At the DFT-PBEsol level, MoSi2-type Al₂Os (+1% biaxial strain in (110), no Poisson relaxation) shows an energy relative to the unstrained cell of 4.119 meV/atom and a mean in-plane stress, positive in tension of 4.720 GPa.
According to DFT-r2SCAN, TiSiC2 (space group R3m) (+1.5% biaxial strain in the (0001) plane, other dimensions held) has an energy relative to the unstrained cell of 6.502 meV/atom and a mean in-plane stress, positive in tension of 6.556 GPa.
According to DFT-r2SCAN, ScInN2 (space group P4/mmm) (+1.2% shear strain between [001] and [110]) has an energy relative to the unstrained cell of 0.813 meV/atom and a shear stress of 1.688 GPa.
At the PET-OMAD-S+D3(BJ) (machine-learned potential) level, ZnTe (space group F-43m) (+1% uniaxial strain along [111]) shows an energy relative to the unstrained cell of 0.700 meV/atom and a uniaxial stress, positive in tension of 0.823 GPa.
At the DFT-PBEsol level, MgGeN₂ (space group P3m1) (+1.5% biaxial strain in (0001), no Poisson relaxation) shows an energy relative to the unstrained cell of 5.515 meV/atom and a mean in-plane stress, positive in tension of 4.812 GPa.
At the WC level, hexagonal diamond Si (space group P63/mmc) (+1.5% shear strain between [1-100] and [11-20]) shows an energy relative to the unstrained cell of 0.923 meV/atom and a shear stress of 0.963 GPa.
At the DFT-PBEsol level, 2H-ZnS (-0.75% (0001) biaxial strain) shows an energy relative to the unstrained cell of 1.336 meV/atom and a mean in-plane stress, positive in tension of -1.212 GPa.
At the GFN1-xTB (tight binding) level, ordered Ge₀.₇₅Si₀.₂₅ (space group P-4m2) (+3% (001) biaxial strain) shows an energy relative to the unstrained cell of 13.72 meV/atom and a mean in-plane stress, positive in tension of 2.970 GPa.
At the PET-OMat-S+D3(BJ) (machine-learned potential) level, wurtzite AlN (space group P6₃mc) (+2% biaxial strain in (0001), no Poisson relaxation) shows an energy relative to the unstrained cell of 12.78 meV/atom and a mean in-plane stress, positive in tension of 9.430 GPa.
According to PET-MAD-S 1.6+D3(BJ) (machine-learned potential), rock-salt SrTe (space group Fm-3m) (-1% uniaxial strain along [001]) has an energy relative to the unstrained cell of 0.976 meV/atom and a uniaxial stress, positive in tension of -0.889 GPa.
At the GFN1-xTB (tight binding) level, fluorite-type CoSi₂ (under uniaxial strain of -2% in the [001] direction) shows an energy relative to the unstrained cell of 1.771 meV/atom and a uniaxial stress, positive in tension of -2.135 GPa.
At the PET-OMat-S (machine-learned potential) level, Mo₂Zr Laves phase (+1.2% (001) biaxial strain) shows an energy relative to the unstrained cell of 3.569 meV/atom and a mean in-plane stress, positive in tension of 2.552 GPa.
According to r2SCAN+rVV10, ordered ZnS₀.₅Se₀.₅ (space group P-4m2) (-1% (001) biaxial strain) has an energy relative to the unstrained cell of 1.450 meV/atom and a mean in-plane stress, positive in tension of -1.007 GPa.
According to PET-OMat-S (machine-learned potential), hcp Hf (+2.25% shear deformation between [1-100] and [11-20]) has an energy relative to the unstrained cell of 2.117 meV/atom and a shear stress of 1.349 GPa.
According to MACE-MPA-0 (machine-learned potential), zinc-blende CdTe (+3.6% biaxial strain in (001), no Poisson relaxation) has an energy relative to the unstrained cell of 20.20 meV/atom and a mean in-plane stress, positive in tension of 2.325 GPa.
According to DFT-PBEsol, AlIn₂N₃ (space group P-3m1) (+3% shear deformation between [0001] and [11-20]) has an energy relative to the unstrained cell of 3.455 meV/atom and a shear stress of 3.326 GPa.
At the PET-OMat-S (machine-learned potential) level, Mg2ZnO3 (space group I4/mmm) (+2.25% biaxial strain in the (001) plane, other dimensions held) shows an energy relative to the unstrained cell of 9.946 meV/atom and a mean in-plane stress, positive in tension of 6.773 GPa.
At the PET-OMat-S (machine-learned potential) level, fluorite-type Ga₂Au (+1.5% (001) biaxial strain) shows an energy relative to the unstrained cell of 1.576 meV/atom and a mean in-plane stress, positive in tension of 0.573 GPa.
At the MEAM (force field) level, Pd (space group Fm-3m) (-3% biaxial strain in (001), no Poisson relaxation) shows an energy relative to the unstrained cell of 38.21 meV/atom and a mean in-plane stress, positive in tension of -15.17 GPa.
According to rigid-ion Morse (force field), TiSiO4 (space group I-4m2) (+2.4% uniaxial strain along [110]) has an energy relative to the unstrained cell of 4.850 meV/atom and a uniaxial stress, positive in tension of 6.325 GPa.
At the PET-MAD-S 1.6 (machine-learned potential) level, B2 RuZr (space group Pm-3m) (+3% (001) biaxial strain) shows an energy relative to the unstrained cell of 33.15 meV/atom and a mean in-plane stress, positive in tension of 9.559 GPa.
At the SevenNet-0 (machine-learned potential) level, BN (space group F-43m) (-1% uniaxial strain along [110]) shows an energy relative to the unstrained cell of 1.154 meV/atom and a uniaxial stress, positive in tension of -6.270 GPa.
At the PBE+D3 level, fluorite-type SrCl2 (space group Fm-3m) (-4.5% uniaxial strain along [111], other dimensions held) shows an energy relative to the unstrained cell of 10.44 meV/atom and a uniaxial stress, positive in tension of -2.546 GPa.
According to PBEsol+D3, cristobalite-type BPO4 (space group I-4) (+0.5% biaxial strain in the (110) plane) has an energy relative to the unstrained cell of 0.298 meV/atom and a mean in-plane stress, positive in tension of 0.956 GPa.
At the DFT-r2SCAN level, rutile SnO₂ (space group P4₂/mnm) (-3% (001) biaxial strain) shows an energy relative to the unstrained cell of 24.32 meV/atom and a mean in-plane stress, positive in tension of -10.71 GPa.
According to PET-OMat-S+D3(BJ) (machine-learned potential), rock-salt BaTe (-2% (110) biaxial strain) has an energy relative to the unstrained cell of 6.494 meV/atom and a mean in-plane stress, positive in tension of -1.251 GPa.
At the DFT-PBE level, ordered In₀.₅Al₀.₅P (space group P-4m2) (under uniaxial strain of -2.4% in the [100] direction) shows an energy relative to the unstrained cell of 4.501 meV/atom and a uniaxial stress, positive in tension of -2.571 GPa.
At the DFT-PBEsol level, AlB₂N₂P (space group P3m1) (-3% biaxial strain in (0001), no Poisson relaxation) shows an energy relative to the unstrained cell of 26.97 meV/atom and a mean in-plane stress, positive in tension of -16.17 GPa.
At the PBE+D4 level, Sr₂NH (space group R-3m) (under uniaxial strain of -1.2% in the [11-20] direction) shows an energy relative to the unstrained cell of 0.900 meV/atom and a uniaxial stress, positive in tension of -1.184 GPa.
At the PET-MAD-S 1.6+D3(BJ) (machine-learned potential) level, ZnGeN2 (space group R-3m) (-3.6% biaxial strain in the (0001) plane) shows an energy relative to the unstrained cell of 48.12 meV/atom and a mean in-plane stress, positive in tension of -24.61 GPa.
At the PET-OMat-S (machine-learned potential) level, B2 AlIr (-1.5% biaxial strain in (001), no Poisson relaxation) shows an energy relative to the unstrained cell of 10.07 meV/atom and a mean in-plane stress, positive in tension of -8.143 GPa.
According to Tersoff (force field), zinc-blende GaAs (under uniaxial strain of +1.2% in the [110] direction) has an energy relative to the unstrained cell of 0.972 meV/atom and a uniaxial stress, positive in tension of 1.143 GPa.